Computed values

Calculations on orthorhombic Mn4BeB4 in No. 71 with PBEsol, Reuss's bound at 300 K yield a Reuss bulk modulus at 300 K by PBEsol of 252.9 GPa.
With r2SCAN meta-GGA, we obtain for tetragonal KMn2AsSe in No. 107 a density-of-states mass of the electrons of 2.24 mₑ, an electron mass in the lightest direction of 1.38 mₑ, an electron mass in the heaviest direction of 1.71 mₑ, an electrons' distance to the next band at their edge of 0.25 eV, a density-of-states mass of the holes of 1.73 mₑ and a hole mass in the lightest direction of 0.32 mₑ.
With r²SCAN+rVV10, we obtain for PbMgF6 in R-3 a density of 5.47 g/cm³, an energy above competing phases of -23 meV/atom and a cohesive energy of 4.07 eV/atom.
As measured, Ag3AuS2 (uytenbogaardtite, R-3c) has a density of 8.45 g/cm³ (calculated from cell, X-ray). With r2SCAN meta-GGA, we obtain for cubic Ag3AuS2 in No. 214 a density of 8.32 g/cm³, an energy above competing phases of 3 meV/atom and a cohesive energy of 3.12 eV/atom.